fluorinated m-HfO2(-111) at a coverage of 18.3 F atoms nm⁻², F atom (bonded to Xe) of intact adsorbed XeF2, at a coverage of 0.76/nm² by PBEsol ΔSCF on r2SCAN+rVV10 geometries (remark: its lab check passed, but had no case like this; the surface is metastable, as it has a lower form; a bond of the surface opens; less sure, as electrons probably drifted into a level that the hole pulls down) → EB(F 1s) (adsorbate-free surface E_vac = 0, calibrated to one experimental line) 692.19 eV